α-Al₂O₃(0001) chlorinated to 5.1 terminal Cl and 5.1 bridging OH per nm², surface O atom (bonded to 3 Al, and to Ti of the adsorbate; 2.6 Å below the adsorbate-free surface's top heavy atom; one of 3 alike) beside the adsorbed product of the step O-H* + Ti(OiPr)4 → O-Ti(OiPr)3* + iPrOH, adsorbate coverage of 0.73 per nm²; HSE06 ΔSCF on r2SCAN+rVV10 geometries (remark: its lab check passed, but had no case like this; the product may have lower forms); EB(O 1s) (adsorbate-free surface E_vac = 0, calibrated to one experimental line): 538.38 eV; O 1s BE shift from the substrate signal: 0.31 eV
monoclinic HfO₂ with a fluorinated (001) face carrying bridging fluorine at an areal density of 7.6 nm⁻², O atom (bonded to O and 2 Hf of the surface) of adsorbed atomic O, adsorbate coverage of 0.95 per nm²; PBEsol ΔSCF on r2SCAN+rVV10 geometries (remark: its lab check passed, but had no case like this; one of several forms of this termination; the surface is metastable, as it has a lower form; less sure, as electrons probably drifted into a level that the hole pulls down); EB(O 1s) (adsorbate-free surface E_vac = 0, calibrated to one experimental line): 538.32 eV; O 1s BE shift from the substrate signal: 1.81 eV